DFT results

Formula	Symmetry	Functional	Remark	top zone-centre optical mode [cm-1]
KNa₂P	Pmmn	PET-OMat-S (machine-learned potential)	without LO-TO splitting	221